{"formula": "GeI2", "sg": "P63mc", "case": "sheet, 1 layer", "xc": "rVV10", "harmonic mean of the directional hole effective masses [m0]": 0.886}
{"formula": "MgZrIrIn", "sg": "F-43m, No. 216", "xc": "r²SCAN", "atomic volume [Å3/atom]": 17.9}
{"formula": "PtVMoSe6", "sg": "Cm, No. 8", "xc": "r2SCAN+rVV10", "average interlayer distance d [Å]": 5.783}
{"formula": "TaMo4S6Se4", "sg": "Cm, No. 8", "case": "substitutional Bi impurity at the Se site (site 2 of 4), 1 out of 8", "xc": "r2SCAN+D3(BJ)", "substitution energy [eV]": 2.17}
{"formula": "Ag4SnSb", "sg": "P4/mmm, No. 123", "xc": "PET-OMat-S (machine-learned potential)", "heat of formation [eV/atom]": 0.04}
{"formula": "Sc2GaAlN4", "sg": "P2/m", "xc": "r²SCAN", "calculated largest spacing between adjacent energy levels near the Fermi level [eV]": 1.525, "calculated energy of the lowest unoccupied state relative to the highest occupied state [eV]": 1.525}
{"formula": "Mg2ZnSSe2 (100)", "sg": "Cmc2_1, No. 36", "case": "6.2 Å thick layer", "xc": "HSE06", "ionization potential [eV]": 6.42}
{"formula": "Mg2NbIr", "sg": "F-43m, No. 216", "xc": "PET-OMat-S (machine-learned potential)", "remark": "without LO-TO splitting", "highest-frequency Γ mode without LO–TO splitting [cm⁻¹]": 335}
{"formula": "Mg2Rh5B2Ge", "sg": "P4/mbm, No. 127", "xc": "mBEEF", "density of states within about 0.4 eV of the Fermi energy [states/eV per atom]": 0.196}
{"formula": "TaCoCuAl (110)", "sg": "F-43m, No. 216", "case": "8.4 Å thick layer", "xc": "r2SCAN+rVV10", "specific surface energy [J/m²]": 2.57}
{"formula": "ScInS3", "sg": "P2_1/m, No. 11", "case": "2D sheet, 1-layer", "xc": "HSE06+D3", "conduction-band effective mass [m0]": 0.65}
{"formula": "La5Ag4 (010)", "sg": "C2/m, No. 12", "case": "6.0 Å thick layer", "xc": "HSE06", "calculated energy gap [eV]": 0.00}
{"formula": "Sr3Mg2", "sg": "P4/mbm, No. 127", "case": "substitutional Zr impurity at the Sr site (4-fold site), 1 out of 18", "xc": "mBEEF", "remark": "doubtful: it includes the strain energy of another functional's geometry", "substitution energy [eV]": 2.16}
{"formula": "YAu4Zn3 (10-10)", "sg": "R-3m, No. 166", "case": "3.8 Å thick layer", "xc": "r²SCAN", "calculated energy gap [eV]": 0.00}
{"formula": "InBN2", "sg": "I-42d", "case": "(110) surface, 7.9 Å film", "xc": "HSEsol", "remark": "doubtful: it includes the strain energy of another functional's geometry", "specific surface energy [J/m²]": 1.45}
{"formula": "Ca3MgO12", "sg": "C2, No. 5", "xc": "HSE06", "calculated energy gap [eV]": 5.11}